Simulation summary

RuNaCl₅ (C2/c)
functional: r2SCAN+rVV10
volume: 22.9 Å³ per atom

Fr2NpO3 (Cmc21)
functional: r2SCAN+U
volume: 25.2 Å³ per atom

GdTlSe₄ (P4/nbm)
functional: r2SCAN+rVV10
volume: 26.8 Å³ per atom

MgTbTlBr₆ (P-31c)
functional: r2SCAN+rVV10
volume: 33.7 Å³ per atom

W₃PaTl₂O₁₂ (R-3m)
functional: r²SCAN
volume: 16.4 Å³ per atom

AgY₃GeS₇ (P6₃)
functional: r²SCAN
volume: 20.9 Å³ per atom

PdCu₂Te₆ (P-31m)
functional: r2SCAN+rVV10
volume: 23.7 Å³ per atom

Zn₂Mn₆CN (P4/mmm)
functional: r²SCAN
volume: 12.5 Å³ per atom